DFT results

formula & system & functional & remark & result \\
\hline
aqueous cleavage of the Si-Si bond of SiF-Si under the dimer of a nine-atom cage cut from Si(100) and capped with H (a cluster model of silicon) by water & 3 additional explicit water molecules, pure water, direct pathway without an adduct & r2SCAN-D4/SMD//B3LYP-D4 & this method missed its lab check; a structure keeps a stray imaginary mode; the vibrations don't confirm a saddle & Gibbs energy of the first transition state relative to the separated reactants (Si-O forms, Si-Si breaks and 2 H transfers, 25 °C) 90.5 kJ/mol \\
cleavage of the RhCl(OH)–Cl bond in gas-phase RhCl2(OH) & - & PBE0-D3(BJ)//ωB97X-D3(BJ) & not checked against measurements; a ground state's spin is unsure & BDE(0 K) 2.35 eV \\
the gas-phase ion-pair formation e⁻ + SOF4 → SOF3⁺ + F⁻ + e⁻ & - & r2SCAN-D4//ωB97X-D3(BJ) & not checked against measurements & thermodynamic energy threshold E_thr at 0 K 9.14 eV \\
Ir(111) slab with a p(2×2) array of O adatoms in threefold fcc positions (¼ monolayer) & surface Ir atom (bonded to 9 Ir, and to N of the adsorbate; 1.0 Å below the adsorbate-free surface's top heavy atom) beside intact adsorbed NO, surface coverage 0.98 nm⁻² & PBEsol ΔSCF on r2SCAN+rVV10 geometries & - & binding energy E_b of the iridium 4f7/2 level with respect to the Fermi energy after calibration to one experimental line 61.58 eV; Ir 4f7/2 chemical shift referenced to the substrate's own Ir 4f7/2 line 0.77 eV \\
Al-terminated C15 Al2Ca(100) with a flat, clean surface & primitive surface unit cell & r2SCAN + Boltzmann transport & this method missed its lab check on pure metals & complement of the specularity parameter, 1 - p (0 for specular scattering) 0.470; one surface's contribution to (ρ − ρ_0)d in a thick film, averaged over all current directions 11.16 μΩ cm nm; thick-film resistivity increase times thickness per surface for current along the lower-resistivity of two perpendicular in-plane axes 6.16 μΩ cm nm; single-surface Δρ × thickness of a thick film, current along the less conductive of two orthogonal surface axes 16.17 μΩ cm nm; degree of diffuse electron scattering 1 - p without relaxation (0 when purely specular) 0.484; thickness-normalized surface resistivity contribution, Δρ·t per surface, thick film, hypothetical perfectly diffuse surface 23.75 μΩ cm nm \\
gaseous Cr(CO)3 & name: tricarbonylchromium & ωB97M-V//ωB97X-D3(BJ) & a ground state's spin is unsure & first vertical ionization energy 6.44 eV; first adiabatic ionization energy 5.70 eV \\
(0001) face of beta-Si3N4 bearing 6.0 NH2 and 6.0 NH species per square nanometre & C atom (in C3H9Si; bonded to 3 H and Si; one of 3 alike) of the adsorbed product of the step N-H* + SiMe3Cl → N-SiMe3* + HCl, surface coverage 0.67 nm⁻² & r2SCAN+rVV10 & the product may have lower forms & internuclear distance of the carbon-hydrogen bond 1.09 angstrom; internuclear distance of the carbon-silicon bond 1.87 angstrom; height above the topmost non-hydrogen atom of the adsorbate-free surface 2.5 angstrom \\
rhombohedral AlF3 & Co-for-Al substitution & HSE06 & - & shortest Co–F bond length, q = +1 1.77 angstrom; cobalt displacement from the lattice site in the +1 charge state 0.00 angstrom; shortest Co–F bond length, q = 0 1.88 angstrom; cobalt displacement from the lattice site in the 0 charge state 0.00 angstrom; shortest Co–F bond length, q = -1 1.98 angstrom; cobalt displacement from the lattice site in the -1 charge state 0.00 angstrom \\
C2H2 adsorbed on the bare (111) facet of Cu & non-dissociative adsorption, θ = 1.14 nm⁻² & r2SCAN+rVV10 & some Bader basins are ill defined & net Bader charge of the adsorbate -0.71 e \\
substitutional defect Si_Mo in an unsupported 2H-MoTe2 sheet one monolayer thick & - & r2SCAN+rVV10 & - & most stable charge state for E_F at midgap 0.00 e \\
N at the coincidence interface of Ir(111) with two sheets of graphene & one solute atom per 0.83 nm², matched at 13:16 surface cells, rotated by 13.9°, graphene strained by -0.5% and -0.5% & r2SCAN+rVV10 & not checked against measurements; an idealized interface, with no sites tried inside the graphene & free-surface segregation energy from an interstitial site in bulk Ir (negative if bound) (solute on the graphene fracture surface) 1.59 eV \\
a Si dangling bond (backed by two N and one O) with As in place of the Si near the interface of SiO2 on Si3N4 & 0.7 Å into the amorphous Si3N4 from interface 2 & r2SCAN & one site in one model; not checked against measurements & passivation reaction energy (negative if exothermic) exchanging atoms with grey As and Si (Fermi level at mid-gap of amorphous Si3N4) 1.19 eV \\
initially bare GaAs(110), after adsorbing 13.3 Cl per nm² & removal of one surface atom as GaCl3(g), 1.35 nm² cell & HSE06//r2SCAN+rVV10 & not checked against measurements; a rebuilt layer, which a real surface needn't reach; an upper bound & minimum removal energy over the sites sampled, any ligands coming from the surface 0.36 eV \\
niobium–thallium neutral-atom pair in isolation & lowest electronic state found, positive when Tl carries the partial positive charge & scalar-relativistic r2SCAN & - & dipole at 0.8 Å internuclear separation -5.63 D; dipole at 0.9 Å internuclear separation -5.85 D; dipole at 1 Å internuclear separation -4.77 D; dipole at 1.1 Å internuclear separation -5.17 D; dipole at 1.2 Å internuclear separation -5.27 D; dipole at 1.3 Å internuclear separation -2.23 D \\
the gas-phase dissociative electron attachment e⁻ + GaMe2(StBu) → GaMe(StBu)⁻ + CH3 & - & ωB97M-V//ωB97X-D3(BJ) & not checked against measurements & thermodynamic energy threshold E_thr at 0 K 1.49 eV \\
the second intermediate in the aqueous oxidation of the Si-Si bond of Si(GeH3)(SiH3)(OH)-SiH3 (a cluster model of SiGe) by peracetic acid & 3 further explicit waters, etchant at 1 mol/L, multistep oxidation; at this point: adduct & ωB97M-V/SMD//B3LYP-D4 & - & Si–Si(leaving group) Wiberg bond index 0.91; IAO-derived charge of the silicon center 0.72 e; leaving-silicon IAO charge 0.35 e \\